4H-silicon carbide, F_C center, at the k site of C, total magnetic moment 0 μ_B for q = +1 and 1 μ_B for q = 0 by HSE06 (remark: such energies were too low in their lab check) → vertical excitation energy from the defect level to the CBM, initial charge state 0 1.00 eV, vertical emission energy for radiative capture of a hole by the defect in charge state 0 2.14 eV
α-quartz silica, Ge_Si center, net magnetization 0 μB (q = 0), 1 μB (q = -1) by r2SCAN (remark: the same atoms are lower as another defect; such energies were too low in their lab check) → vertical excitation energy from the defect level to the CBM, initial charge state -1 3.10 eV, vertical emission energy for radiative capture of a hole by the defect in charge state -1 3.50 eV
IGZO (#10), N_O center, cation-ordered structure, O site coordinated by 3 In + 1 Zn, average distance 2.12 Å, total magnetic moment 1 μB for q = +4 and 2 μB for q = +3, metastable configuration for q = +3 by DD-r2SCAN (remark: it has rearranged away from the named sites; one charge is never the lowest (negative U); an unsure charge correction; such values missed their lab check) → vertical excitation energy from the defect level to the CBM, initial charge state +3 2.21 eV, vertical emission energy for radiative capture of a hole by the defect in charge state +3 1.87 eV
monoclinic HfO2 (P21/c), F on O's site next to a vacancy of O, on the O site with 4 Hf neighbours at a mean 2.20 Å and the O site with 3 Hf neighbours at a mean 2.08 Å, net spin 1 μB at charge 0 and 0 μB at charge -1 by DD-r2SCAN (remark: such values missed their lab check) → vertical excitation energy from the defect level to the CBM, initial charge state -1 1.41 eV
monoclinic ZrO2 (P21/c), Rh on Zr's site, net spin 1 μB at charge -4 and 0 μB at charge -5, in a metastable form at charge -4 by DD-r2SCAN (remark: one charge is never the lowest (negative U); it has rearranged away from the named sites; a lower electronic state was found; such values missed their lab check) → vertical excitation energy from the defect level to the CBM, initial charge state -5 2.12 eV
diamond cubic silicon, C_Si–v_Si pair, net magnetization 1 μB (q = -1), 0 μB (q = -2) by r2SCAN (remark: the spin is unsure; one charge would lose its carrier to a band; such energies were too low in their lab check) → vertical excitation energy from the defect level to the CBM, initial charge state -2 0.18 eV, vertical emission energy for radiative capture of a hole by the defect in charge state -2 0.59 eV
β-silicon nitride, B_Si–H_i pair, total magnetic moment 0 μB for q = 0 and 1 μB for q = -1, metastable configuration at q = 0 by HSE06 (remark: a lower electronic state was found; one charge is never the lowest (negative U); such energies were too low in their lab check) → vertical excitation energy from the defect level to the CBM, initial charge state -1 5.69 eV, vertical emission energy for radiative capture of a hole by the defect in charge state -1 0.08 eV
beta-Ga2O3 (C2/m), interstitial C, net spin 0 μB at charge +4 and 1 μB at charge +3 by DD-r2SCAN (remark: one charge is never the lowest (negative U); such values missed their lab check) → vertical excitation energy from the defect level to the CBM, initial charge state +3 4.60 eV
HfZrO4 (Pc), Cu on Hf's site, net spin 3 μB at charge +2 and 4 μB at charge +1, in a metastable form at charge +1 by DD-r2SCAN (remark: the same atoms are lower as another defect; one charge is never the lowest (negative U); the host also self-traps holes; such values missed their lab check) → optical ionization energy (vertical) for hole detrapping from charge +2 2.39 eV
wurtzite GaN (P63mc), interstitial Au, net spin 0 μB at charge +1 and 1 μB at charge 0, in a metastable form at charge +1 by DD-r2SCAN (remark: such values missed their lab check) → vertical excitation energy from the defect level to the CBM, initial charge state 0 1.46 eV, vertical emission energy for radiative capture of a hole by the defect in charge state 0 2.23 eV
zincblende SiGe (#216), W_Si center, ordered-alloy cell, N↑ − N↓ equivalent to 2 μB with defect charge 0 and 1 μB with defect charge -1 by DD-r2SCAN (remark: the same atoms are lower as another defect; the spin is unsure; such values missed their lab check) → vertical excitation energy from the defect level to the CBM, initial charge state -1 0.08 eV, vertical emission energy for radiative capture of a hole by the defect in charge state -1 1.02 eV
α-Al2O3 (R-3c), interstitial C, net spin 0 μB at charge +2 and 1 μB at charge +1, in a metastable form at charge +2 by HISS (remark: the same atoms are lower as another defect; one charge is never the lowest (negative U); such values missed their lab check) → vertical excitation energy from the defect level to the CBM, initial charge state +1 6.81 eV, vertical emission energy for radiative capture of a hole by the defect in charge state +1 2.63 eV